First-principles data

Compound  Space group  System  Theory  Remark  net reaction energy per atom removed [eV]
fluorinated α-phase Al2O3(0001) with 15.3 F per square nanometre  -  reaction Al* + 3 F* + 2 H2O(g) → Al vacancy + AlF(OH)2(g) + 2 HF(g) at a top Al atom (originally bonded to 3 O and 3 F), 1.37 nm² cell  HSE06-D3(BJ)//r2SCAN+rVV10  r2SCAN+rVV10 missed its lab check on which materials etch  5.49
fivefold site of GaF3(01-12)  -  reaction Ga* + 3 F* + Sn(acac)2(g) → Ga vacancy + GaF2(acac)(g) + SnF(acac)(g) at a top Ga atom (originally bonded to 5 F), 2.01 nm² cell  r2SCAN+rVV10  this method missed its lab check on which materials etch  3.44
fluorinated wurtzite ZnO (10-10) surface with an F coverage of 11.9 nm⁻²  -  reaction Zn* + 2 F* + H2O(g) → Zn vacancy + ZnF(OH)(g) + HF(g) at a top Zn atom (originally bonded to 4 F and 1 O), 1.34 nm² cell  RPBE//r2SCAN+rVV10  r2SCAN+rVV10 missed its lab check on which materials etch; the surface is metastable, as it has a lower form  1.70
(-111) face of β-ZrF4  -  reaction Zr* + 4 F* + 4 Hhfac(g) → Zr vacancy + Zr(hfac)4(g) + 4 HF(g) at a top Zr atom (originally bonded to 6 F), 1.80 nm² cell  RPBE//r2SCAN+rVV10  r2SCAN+rVV10 missed its lab check on which materials etch  1.93
LaF3 in its bulk form  P-3c1  etch reaction LaF3(s) + 2 Hacac(g) → LaF(acac)2(g) + 2 HF(g)  HSE06-D3(BJ)//r2SCAN+rVV10  only r2SCAN+rVV10 has a lab check's verdict  3.66
HfF4 surface with (100) orientation  -  reaction Hf* + 4 F* + 2 pyridine(g) → Hf vacancy + HfF4(py)2(g) (py = pyridine) at a top Hf atom (originally bonded to 6 F), 1.52 nm² cell  HSE06-D3(BJ)//r2SCAN+rVV10  not checked against measurements  1.11
α-AlF3(01-12) (CN = 5 site)  -  reaction Al* + 3 F* + 3 SiH4(g) → Al vacancy + AlH3(g) + 3 SiH3F(g) at a top Al atom (originally bonded to 5 F), 1.92 nm² cell  RPBE//r2SCAN+rVV10  r2SCAN+rVV10 missed its lab check on which materials etch  5.12
CoCl2 in its bulk form  R-3m  etch reaction CoCl2(s) + 2 CO(g) → CoCl2(CO)2(g)  r2SCAN+rVV10  another spin state is close in energy  0.34
HfF4(100) with a single HfF4 unit added  -  reaction Hf* + 4 F* + NH3(g) → HfF4(NH3)(g) at the added Hf atom (originally bonded to 6 F), 1.52 nm² cell  HSE06-D3(BJ)//r2SCAN+rVV10  not checked against measurements  0.63
bare bixbyite In2O3(111)  -  reaction In* + 3 HCl(g) + 2 PMe3(g) → In vacancy holding 3 H + InCl3(PMe3)2(g) at a top In atom (originally bonded to 5 O), 1.78 nm² cell  r2SCAN+rVV10  not checked against measurements  -3.95
fivefold site of ScF3(100)  -  reaction Sc* + 3 F* + 3 HI(g) → Sc vacancy + ScI3(g) + 3 HF(g) at a top Sc atom (originally bonded to 5 F), 1.62 nm² cell  ωB97M-V//r2SCAN+rVV10  r2SCAN+rVV10 missed its lab check on which materials etch; the vacancy's form may be peculiar to r2SCAN+rVV10  6.19
NiCl2(10-14) with one added NiCl2 unit  -  reaction Ni* + 2 Cl* + 2 CH4(g) → Ni(CH3)2(g) + 2 HCl(g) at the added Ni atom (originally bonded to 4 Cl), 1.44 nm² cell  r2SCAN+rVV10  this method missed its lab check on which materials etch; another spin state is close in energy  5.12